{"formula": "B_Si at the (110) twin boundary of MnP-type NiSi", "case": "replacing Si at the most open boundary site, coverage of one solute atom per 0.68 nm²", "xc": "DFT (r2SCAN)", "remark": "not checked against measurements", "solute binding energy relative to a substitutional site in bulk NiSi, negative if bound [eV]": 0.16}